Simulation summary

crystal & system & method & remark & r(Ga-H) at charge 0 [Å] & Ga-H stretch harmonic vibrational frequency in the 0 charge state [cm⁻¹] & Ga-H stretching-mode wavenumber including anharmonicity, charge state 0 [cm⁻¹] & harmonic Ga-D stretching-mode wavenumber in the 0 charge state [cm⁻¹] & anharmonically corrected Ga-D stretch wavenumber for charge state 0 [cm⁻¹] \\
\hline
Ga dangling bond (backed by two As and one O) with added H near the interface of Al2O3 on Ga-terminated GaAs(001) & 0.7 Å into the GaAs from interface 1, its upper cation-terminated (001) face against Al$_{2}$O$_{3}$ & DFT (r2SCAN) & one site in one model; this method missed its lab check & 1.573 & 1819 & 1750 & 1296 & 1260 \\